Calculated properties

Cu2InBS4 (space group I-4) by r2SCAN + SOC -> undoped conductivity over relaxation time (900 K) 0.0010 ×10¹⁸ per Ω m s
SrCd2P2 (space group P-3m1), holes by HSE06 + SOC -> highest power factor over relaxation time (300 K) 9.3 ×10¹⁰ W/(m K² s), highest power factor over relaxation time (600 K) 28 ×10¹⁰ W/(m K² s), highest power factor over relaxation time (900 K) 50 ×10¹⁰ W/(m K² s)
BaCaPb (space group Pnma), at T = 600 K by r²SCAN -> lattice thermal conductivity (a) 0.67 W/(m K), lattice thermal conductivity (b) 0.92 W/(m K), lattice thermal conductivity (c) 0.72 W/(m K)
C49 TiSi₂ by r²SCAN -> resistivity at 300 K 17.0 μΩ cm [expt.: resistivity 60 μΩ cm (C49)]
NiCoF₄ (space group Cmmm), at T = 600 K by r2SCAN+U -> lattice thermal conductivity within one 100 nm grain (a) 4.1 W/(m K), lattice thermal conductivity within one 100 nm grain (b) 3.8 W/(m K), lattice thermal conductivity within one 100 nm grain (c) 6.9 W/(m K)
NaLiSe (space group Pnma), at T = 300 K by r²SCAN -> lattice thermal conductivity (a) 3.1 W/(m K), lattice thermal conductivity (b) 3.6 W/(m K), lattice thermal conductivity (c) 2.9 W/(m K)
LaAlTeO₆ (space group P-31c), at T = 300 K by r²SCAN -> median free path (heat carriers) 25 nm, median speed (heat carriers) 2.9 km/s, median lifetime (heat carriers) 9.4 ps
Ta₄C₃ (space group R3m) by PBEsol + SOC -> electron phonon coupling lambda 0.24, three lowest branches share of lambda 27 %, superconducting temperature 0.00 K, superconducting temperature anisotropic 0.00 K, Sommerfeld coefficient with phonon enhancement 4.3 mJ/(K² mol of formula units), states of both spins at Fermi level 0.21 per eV per atom